BaSbAs (P2₁/m) by DFT-r2SCAN -> E_form -0.95 eV per atom
InAu₂Sb (R3̄m) by r2SCAN+SOC (remark: doubtful: it includes the strain energy of another functional's geometry) -> E_form -0.09 eV per atom
Ba₃CaSe₄ (Cmmm) by DFT-HSE06 -> E_form -2.24 eV per atom
Rh₅CuAl₄ (P4/mmm) by DFT-PBEsol -> E_form -0.88 eV per atom
Cd₄HgS₂TeSe₂ (Cm) by DFT-PBEsol -> E_form -0.45 eV per atom
Ta₃Mo₈ (C2/m) by r2SCAN+rVV10 -> E_form -0.15 eV per atom
Ga₄Al₄As₆BiSb (Pm) by OFR2 (remark: doubtful: it includes the strain energy of another functional's geometry) -> E_form -0.32 eV per atom
SrMnRhGe₂ (I4̄m2) by DFT-HSE06 (remark: doubtful: it includes the strain energy of another functional's geometry) -> E_form -0.57 eV per atom
Lu₂Sc₂Cu₄O₄Se₃S (I4mm) by DFT-r2SCAN -> E_form -2.10 eV per atom
K₂CaSn₂S₄ (C2/m) by DFT-PBEsol -> E_form -1.12 eV per atom
K₂NaCrF₆ (Fm3̄m) by DFT-r2SCAN -> E_form -3.17 eV per atom
AgCdGaTe₃ (Cm) by MACE-MPA-0+D3(BJ) (machine-learned potential) -> E_form -0.25 eV per atom
Ru₈SiGe₇ (R3) by DFT-r2SCAN -> E_form -0.31 eV per atom
Mg6S5Se (R3) by MACE-MPA-0 (machine-learned potential) -> E_form -1.40 eV per atom
Co2Pt2Ni5 (C2/m) by DFT-r2SCAN -> E_form -0.07 eV per atom
Mg₄RhNi (P4/mmm) by DFT (LDA) (remark: doubtful: it includes the strain energy of another functional's geometry) -> E_form -0.24 eV per atom
Ti₂NbRu₃ (P4/mmm) by DFT-HSE06 (remark: doubtful: it includes the strain energy of another functional's geometry) -> E_form -0.80 eV per atom
HfZrNb₂Se₆Te₂ (Pm) by BEEF-vdW -> E_form -0.91 eV per atom
K₂NaLiAg₄I₈ (P222) by DFT-r2SCAN -> E_form -1.02 eV per atom
TlF (Pmmn) by DFT-HSE06 -> E_form -1.77 eV per atom; vs measured: TlF (Pbcm): formation enthalpy -325 kJ/mol (298 K)
Na₂GaBO₄ (I4̄) by BLYP -> E_form -2.08 eV per atom
Sr₂PbB₃P₃O₁₅ (C2) by MACE-MPA-0 (machine-learned potential) -> E_form -2.67 eV per atom
Ga4AlBN4Bi2 (Cm) by DFT-r2SCAN -> E_form -0.02 eV per atom
In₅PAs₄ (I4/mmm) by WC (remark: doubtful: it includes the strain energy of another functional's geometry) -> E_form -0.06 eV per atom
Zr₃Ir₂RhAl₃ (P6̄2m) by DFT-r2SCAN -> E_form -0.99 eV per atom
LaIr₂B₂C (I4/mmm) by DFT-HSE06 (remark: doubtful: it includes the strain energy of another functional's geometry) -> E_form -0.64 eV per atom
FrYPo₂ (P6₃/mmc) by MS0 (remark: doubtful: it includes the strain energy of another functional's geometry) -> E_form -1.15 eV per atom
Na₂LiCoH₆ (P3̄m1) by DFT (LDA) (remark: doubtful: it includes the strain energy of another functional's geometry) -> E_form -0.48 eV per atom
TiNi2Si6 (P-3m1) by DFT-PBEsol -> E_form -0.42 eV per atom
V5B2C (I4/mcm) by WC (remark: doubtful: it includes the strain energy of another functional's geometry) -> E_form -0.60 eV per atom
TaMo₂Se₃S₃ (Cm) by r2SCAN+D3(BJ) -> E_form -0.96 eV per atom
Ti₈In (I4/mmm) by DFT-PBEsol -> E_form -0.06 eV per atom